According to r²SCAN with half a core hole, an O atom (neighbours Zn at 1.85 Å (which has 3 O), Ga at 1.90 Å (4 O), In at 2.12 Å (3 O); 2.68 Å from the defect) at an O vacancy (charge 0; the missing O was bonded to 2 In and 1 Zn; nearest metals In at 2.1 Å, In at 2.2 Å, Zn at 2.5 Å, Zn at 2.8 Å and Zn at 3.6 Å) in reduced-density amorphous InGaZnO4 (ρ = 4.75 g cm⁻³) (remark: such values missed their lab check; a learned potential made the glass) has an O K-edge NEXAFS onset shift referenced to the same atom without the defect of -0.59 eV and a shift in the center of gravity of the O K-edge absorption relative to the same atom without the defect of -0.35 eV.